At the SevenNet-l3i5 (machine-learned potential) level, Cr1 Rh2 (space group P6₃/mmc, hexagonal) shows a ΔHf of -0.11 eV/atom.
According to r²SCAN, HfAgGa (space group P-6m2) has a ΔHf of -0.26 eV/atom.
At the HSE06 level, Cu2 Ge1 Se3 Te1 Zn1 (space group Cm, monoclinic) shows a ΔHf of -0.43 eV/atom.
At the MACE-MPA-0 (machine-learned potential) level, ordered Al₁.₅Ga₀.₅YN₃ (space group P6̄m2, hexagonal) shows a ΔHf of -0.97 eV/atom.
According to MS0, Al6 Ti2 Zr1 (space group P6/mmm, hexagonal) has a ΔHf of -0.35 eV/atom.
According to PBEsol, Al1 Ga1 Se6 Zn3 (space group R3m, rhombohedral) has a ΔHf of -0.62 eV/atom.
At the LDA level, Al1 Pt1 Rh2 (space group P4/mmm, tetragonal) (remark: doubtful: it includes the strain energy of another functional's geometry) shows a ΔHf of -0.54 eV/atom.
At the PET-OMat-S (machine-learned potential) level, Ir1 Nb5 (space group Cmmm, orthorhombic) shows a ΔHf of -0.26 eV/atom.